Computed values

Calculations on the band of the antisymmetric C-H stretch of CH3 bonded to C (4 modes per cell) at the reacting site after the step O-SiMe3* + SiH2(NEt2)2 → O-SiH2(NEt2)* + SiMe3(NEt2) (earlier: SiMe3(NMe2) binds at O-H and loses NMe2 as HNMe2) on (101) surface of α-cristobalite SiO2 with 4.9 Q³ silanols/nm² (1.6 nm² per periodic cell) with rev-vdW-DF2 (remark: such values missed their lab check in r2SCAN+rVV10; the product may have lower forms) yield an ω_harm (intensity-weighted mean) of 3012 1/cm.